Simulation summary

With r2SCAN, we obtain for Sn2Zr5C3 [#166] a mean interband ε″ (800–2500 nm) of 26.